formula, space group, functional, electronic DOS in a window of about ±0.4 eV centered on the Fermi energy [states/eV per atom]
LiSnTeSe, "R3m, #160", DFT-PBE, 0.347